Calculated properties

At the r²SCAN level, the aluminum interstitial in monoclinic HfO2 (remark: this charge state isn't settled) shows a Bader charge on Al for defect charge state q = -1 of 1.74 e.

According to HSE, a vacancy of La in hexagonal La2O3 (space group P-3m1) (net spin 1 μB at charge 0 and 0 μB at charge -1, in a metastable form at charge -1) (remark: the same atoms are lower as another defect; from an extrapolated curve; such barriers missed their lab check, and real ones can be far lower) has a non-radiative electron-capture barrier by Marcus theory, starting from charge state 0 of 1.24 eV.